C₃H₆N₇NaO₂ (C2/c, monoclinic); r²SCAN+rVV10; mean net atomic charge of Na from Bader analysis: 0.89 e; mean net atomic charge of C from Bader analysis: 1.23 e; mean net atomic charge of O from Bader analysis: -1.29 e; mean net atomic charge of N from Bader analysis: -0.69 e; mean net atomic charge of H from Bader analysis: 0.47 e
Cs₂BeTe₂ (Ibam, orthorhombic); r²SCAN+rVV10; atomic volume: 39.1 Å³ per atom
K₂NiAs₂ (Cmcm, orthorhombic); r²SCAN+rVV10 shifted to the HSE06 gap; refractive index extrapolated to infinite wavelength: 2.74; high-frequency dielectric constant: 7.53; n(589 nm): 4.00; long-wavelength Δn: 0.255; birefringence at 589 nm: 1.338; threshold energy for direct absorption of 1 per micrometer: 1.94 eV
SrPtCuAs₂ (P4/nmm, tetragonal); DFT (r2SCAN); absorption cross section per unit volume of a small sphere in water from 400 to 700 nm: 22 μm²/μm³; absorption cross section per unit volume of a small sphere in water from 700 to 1350 nm: 7.2 μm²/μm³